First-principles data

With r2SCAN ΔSCF on r2SCAN+rVV10 geometries, we obtain for an N atom (bonded to 2 C and Zr) of intact adsorbed Zr(NMe2)4 on bare W(110) (coverage 0.88 per nm²) (remark: not checked against measurements; at best metastable, as a reacted form is lower) an initial-state part of the N 1s shift (relative to N bonded to 2 C and Zr in gaseous Zr(NMe2)4, after adding the adsorbate-free surface's work function) of 1.82 eV.